Simulation summary

With a mean-field microkinetic model on optB88-vdW//rev-vdW-DF2 (worse than guessing on published processes), we obtain for thermal Ru ALD on the Ru(10-11) surface with Ru(PhEt)(1,3-CHD) precursor followed by CH3OH co-reactant (doses: 10 Pa for 2 s then 100 Pa for 10 s, with 5 s purges, PhEt: ethylbenzene, chd: 1,3-cyclohexadiene) (remark: this model missed its lab check; the model has no sink for the precursor's carbon, so any that stays limits growth; no growth of Ru, with solid C favoured; that may be false, as this functional puts deposition too far uphill; not yet steady) a net growth per cycle of ruthenium at a deposition temperature of 400 °C of 0.018 atoms/nm².